Simulation summary

| compound | space group | method | result |
|---|---|---|---|
| CaEu$_{2}$SbO$_{6}$ | P2$_{1}$/c | r2SCAN meta-GGA | net magnetization 0.00 μ_B/atom |
| Tl$_{3}$GdP$_{2}$S$_{8}$ | P2$_{1}$ | r²SCAN+rVV10 | first-neighbor distance r(P–S) 2.02 angstrom; first-neighbor distance r(Gd–S) 2.79 angstrom; first-neighbor distance r(Tl–S) 3.04 angstrom |
| Co$_{2}$SnP | Pmmn | r2SCAN meta-GGA | reflectance dip wavelength 440 nm; reflectance at the dip minimum 41 % |
| Ca$_{3}$PuS$_{4}$ | P4/mmm | r2SCAN meta-GGA | volume per atom 23.1 Å³/atom |
| Ti$_{2}$V$_{4}$C$_{3}$S$_{3}$ | C2/c | r2SCAN meta-GGA | Ti 3d PDOS at E$_{F}$ (states/eV/Ti atom) 0.39; V 3d PDOS at E$_{F}$ (states/eV/V atom) 0.90; C 2p PDOS at E$_{F}$ (states/eV/C atom) 0.065; S 3p PDOS at E$_{F}$ (states/eV/S atom) 0.10 |
| CsNa2CuO2 | Pnnm | HSE06 hybrid DFT | theoretical direct band gap 3.42 eV; theoretical SOC-corrected band gap 3.30 eV |
| SrNiUSe3 | Cmcm | r2SCAN meta-GGA | electron effective mass 4.80 mₑ |
| Fe$_{13}$Si$_{2}$ | P$\bar{1}$ | r2SCAN meta-GGA | avg. Bader charge (Fe) 0.05 e; avg. Bader charge (Si) -0.31 e |